Calculated properties

Compound; Symmetry; Case; Method; Result
trigonal La2Ir(10-10) surface; P-3m1, no. 164; t_film = 3.6 Å; MGGAC; near-Fermi-level density of states (DOS, window half-width ≈ 0.2 eV) 1.700 states/eV per atom
hexagonal Ti5Sn3; P6_3/mcm, no. 193; Bi dopant on a Sn site (Bi_Sn), 1/12 substitution; hybrid DFT (HSE06); ΔE_sub 0.58 eV
hexagonal Nb4C2SiSn; P-6m2, no. 187; neutral Si-on-C antisite defect (Si_C), supercell of 32 atoms; MS-B86bl; near-Fermi-level density of states (DOS, window half-width ≈ 0.4 eV) 0.455 states/eV per atom
orthorhombic LaNiGe2(010) surface; Pnma, no. 62; t_film = 10.5 Å; DFT (r2SCAN); workfunction 3.76 eV
rhombohedral Cu2SnBr6; R-3, no. 148; isolated sheet, layer number N = 1; PET-OMAD-S+D3(BJ) (machine-learned potential); cleavage energy Ecl 0.40 J/m2
tetragonal NbPd6Cu; P4/mmm, no. 123; neutral Nb vacancy defect (Vac_Nb), 32-atom supercell, elemental reference states; PET-OMat-S (machine-learned potential); E_form 3.28 eV
monoclinic SrBiO2Cl(010) surface; P2_1/m, no. 11; t_film = 4.2 Å; HSEsol; VBM depth below vacuum 6.64 eV
monoclinic Ca2La2Pd2CuAg; Cm, no. 8; -; DFT (PBEsol); "near-Fermi-level density of states (DOS, window half-width ≈ 0.4 eV) 0.681 states/eV per atom; G_Hill 20.63 GPa; VRH Young's modulus 55.05 GPa; highest Γ-point phonon frequency of the simulation cell 192.3 cm^-1; energy relative to the composition-weighted average of CaLaPdCu and CaLaPdAg in their Amm2 forms 3.085 meV/atom; Hill-averaged Poisson ratio 0.334"